Calculated properties

compound & system & theory & remark & adsorption energy for molecular (undissociated) adsorption, negative if favourable [eV] \\
\hline
W(110) (clean surface) & (cyclopentadienyl)tris(dimethylamido)hafnium adsorbed on a full inhibitor layer of thiophene (bound by thiophene → C4H4S*; 2.7 per nm²), A = 1.48 nm² per cell & optB88-vdW//r2SCAN+rVV10 & not checked against measurements & -1.14 \\
bare Mo(110) & tricarbonyl(trimethylenemethane)ruthenium adsorbed on a full inhibitor layer of butanethiol (bound by BuSH → C4H9S* + ½ H2; 5.9 per nm²), less one molecule per cell,, 1.54 nm² cell & rev-vdW-DF2//r2SCAN+rVV10 & not checked against measurements & -0.34 \\
amorphous Si3N4 with 4.3 NH2 and 4.3 NH per nm² & tricarbonyl(cycloheptatriene)molybdenum adsorbed, 1.16 nm² cell & rev-vdW-DF2//r2SCAN+rVV10 & not checked against measurements; one patch of a glass that a learned potential made; the slab has a lower form & -0.79 \\
amorphous Al2O3 surface with 7.2 F atoms per nm² & HfCl4 adsorbed, A = 1.11 nm² per cell & optB88-vdW//r2SCAN+rVV10 & not checked against measurements; includes a rearrangement of the surface; one patch of a glass that a learned potential made; the slab has a lower form & -1.41 \\
SiOCH model surface of methylated a-SiO2 (2.8 Si-CH3/nm², 1.4 OH/nm²) & (cyclopentadienyl)tris(dimethylamido)hafnium adsorbed, A = 1.45 nm² per cell & ωB97M-V//r2SCAN+rVV10 & not checked against measurements; one patch of a glass that a learned potential made; the slab may have a lower form & -1.04 \\
Ru(0001) (clean surface) & (cyclopentadienyl)trimethoxohafnium adsorbed on a full inhibitor layer of acetic acid (bound by AcOH → C2H3O2* + ½ H2; 7.6 per nm²), A = 1.57 nm² per cell & rev-vdW-DF2//r2SCAN+rVV10 & not checked against measurements & -0.45 \\
Si(100)-2×1:H, with a single H on every dimer atom & PCl3 adsorbed, A = 1.18 nm² per cell & r2SCAN+rVV10 & not checked against measurements & -0.32 \\
clean TiN(100) & tricarbonyl(2,3-dimethylbutadiene)ruthenium adsorbed on a full inhibitor layer of trimethoxy(propyl)silane (bound by Si(nPr)(OMe)3 → SiC5H13O2* + CH3O*; 1.7 per nm²), less one molecule per cell,, A = 1.78 nm² per cell & rev-vdW-DF2//r2SCAN+rVV10 & not checked against measurements & -1.17 \\
Cu(111) (clean surface) & tricarbonyl(2,3-dimethylbutadiene)ruthenium adsorbed on a full inhibitor layer of butylphosphonic acid (bound by BuPO3H2 → PC4H10O3* + ½ H2; 5.4 per nm²), A = 1.48 nm² per cell & optB88-vdW//r2SCAN+rVV10 & not checked against measurements & -0.60 \\
disordered RuO2/Ru(0001) with 3.8 OH nm⁻², a stand-in for ruthenium's native oxide & HfCl4 adsorbed on a full inhibitor layer of acetylacetone (enol) (bound by Hacac + OH* → C5H7O2* + H2O; 2.5 per nm²), A = 1.57 nm² per cell & rev-vdW-DF2//r2SCAN+rVV10 & not checked against measurements; its electronic state is in doubt; one patch of a glass that a learned potential made & -1.44 \\
bare Pt(111) & tricarbonyl(trimethylenemethane)ruthenium adsorbed on a full inhibitor layer of (dimethylamino)trimethylsilane (bound by SiMe3(NMe2) → SiC5H14N* + ½ H2; 1.8 per nm²), less one molecule per cell,, 1.67 nm² cell & rev-vdW-DF2//r2SCAN+rVV10 & not checked against measurements & -3.42 \\
OH-terminated amorphous HfO2 (6.7 OH nm⁻²) & tetrakis(tert-butoxo)hafnium adsorbed on a full inhibitor layer of aniline (bound by aniline + OH* → C6H6N* + H2O; 4.2 per nm²), less one molecule per cell,, A = 1.19 nm² per cell & HSE06-D3(BJ)//r2SCAN+rVV10 & not checked against measurements; crowded by its periodic images; one patch of a glass that a learned potential made & -1.20 \\
OH-terminated amorphous Ta2O5 (4.7 OH nm⁻²) & butylphosphonic acid adsorbed, A = 1.27 nm² per cell & r2SCAN+rVV10 & not checked against measurements; one patch of a glass that a learned potential made; the slab has a lower form & -2.28 \\